TaVO4 (I41md) by r2SCAN => mean atomic volume 11.0 A^3/atom
BiZn₂VO₆ (P1̄, no. 2) by AMSET without the carriers' screening of phonons (r2SCAN's bands fitted to HSE06's, with spin-orbit coupling) => μe (AMSET, 900 K) 0.0 cm²/(V s), maximum n-type power factor at 900 K (AMSET) 1.3 μW/(cm K²), thermoelectric power from AMSET for 10¹⁹ electrons/cm³ at 900 K -603 uV/K, zT_max (n-type, 900 K, assumed κ_lat) 0.11, electron mobility μe at 900 K along the second-highest-mobility axis (AMSET) 0.0 cm²/(V s), intrinsic electron–polar-phonon scattering rate at 900 K 1255.6 per ps
BaInO₃ (Pm3̄m, no. 221), (2 2 1) surface plane by r2SCAN => surface energy γ 0.85 J m-2
NiAs-type MgTe (P63/mmc), (11-24) surface by r2SCAN => surface energy γ 0.41 J m-2
AgCd₂BS₄ (Pmn2₁, no. 31) by r2SCAN => modulus of elasticity in shear 24 GPa, modulus of elasticity 63 GPa
ScRhTe (F4̄3m, no. 216) by r2SCAN => bulk modulus K 121 GPa
AuSbAs (P213) by r2SCAN+rVV10, harmonic => RMS displacement of Sb along one axis at 298 K (r2SCAN+rVV10) 0.0934 Å
Mg₃FeO₄ (C2/m, no. 12) by a symmetry test for piezoelectricity => maximum energy harvesting figure of merit e31,f²/ε 0.0 GPa, hydrostatic piezoelectric charge coefficient 0.0 pC/N, largest shear component of the piezoelectric tensor dij 0.0 pC/N, k²_max (thickness-shear mode) 0.0 %
CdI2-type SiS₂, (0001) surface plane by r2SCAN+rVV10 => ionisation energy 6.76 eV
Sr₄SnN₄ (C2/c, no. 15), (1 1 0) surface plane by r2SCAN => surface energy γ 0.86 J m-2
La₂Ni₂Cd₃ (Cmmm, no. 65), (0 6 1) surface plane, spin-restricted by r2SCAN => surface energy γ 0.78 J m-2
LaPd₅ (P6/mmm, no. 191), (101̄0) surface plane by r2SCAN => surface energy γ 1.46 J m-2